Simulation summary

According to SevenNet-0 (machine-learned potential), ScPd<sub>2</sub>Ga<sub>7</sub> in I4/mmm has a lowest zone-centre optic mode frequency (negative when imaginary) of 43.01 cm⁻¹.

At the GGA-PBEsol level, Rh2CoPb in I4/mmm shows a lowest zone-centre optic mode frequency (negative when imaginary) of 129.9 cm⁻¹.

According to PET-OMAD-S (machine-learned potential), Ga<sub>5</sub>Al<sub>2</sub>P<sub>4</sub>Sb<sub>3</sub> in R3m has a lowest zone-centre optic mode frequency (negative when imaginary) of 30.22 cm⁻¹.

According to GGA-PBEsol, CuNi<sub>2</sub>IO<sub>6</sub> in R3 has a lowest zone-centre optic mode frequency (negative when imaginary) of 107.4 cm⁻¹.